First-principles data

[DFT (PBE)] Au3Cu2BiIn2Sn (P3m1): calculated density = 10.24 g/cm³, mean NN distance = 2.754 Å, a-axis lattice constant = 4.602 Å, lattice constant c = 11.27 Å, Bi–neighbour distance averaged over the 10 closest atoms = 3.104 Å, Cu–neighbour distance averaged over the 10 closest atoms = 3.044 Å
[DFT (PBEsol)] ordered Al1.25In0.75O3 (P1): calculated density = 5.837 g/cm³, mean NN distance = 1.921 Å, a-axis lattice constant = 5.018 Å, unit cell dimension b = 5.174 Å, lattice constant c = 7.359 Å, In–neighbour distance averaged over the 6 closest atoms = 2.217 Å
[PBE+D3(BJ)] HfZrP2I2 (Pm): calculated density = 6.175 g/cm³, mean NN distance = 2.680 Å, Zr–neighbour distance averaged over the 3 closest atoms = 2.528 Å, Hf–neighbour distance averaged over the 3 closest atoms = 2.516 Å
[PBE+D3(BJ)] Al5Ga3Te2Se3S3 (P3m1): calculated density = 3.925 g/cm³, mean NN distance = 2.458 Å, a-axis lattice constant = 3.767 Å, lattice constant c = 32.09 Å, Ga–neighbour distance averaged over the 4 closest atoms = 2.445 Å, Al–neighbour distance averaged over the 4 closest atoms = 2.502 Å